Simulation summary

LDA on r2SCAN+rVV10 geometries predicts that a slab model of the tetragonal Hf0.5Zr0.5O2 (101) surface (P42/nmc, free-standing, 6 cation layers) (indexed on a 3.6 × 3.6 × 5.2 Å cell, Hf and Zr in alternate planes, bare, doped with 1 Sr for Hf and 1 O vacancy per 45 Å² cell, dopants in the middle layers) (remark: not checked against measurements; the doped film is only metastable) has a solution energy (taking up rock-salt SrO and giving off monoclinic HfO2) of 1.197 eV per Sr and a magnitude of the change on doping in the vacuum-level step of 0.12 eV.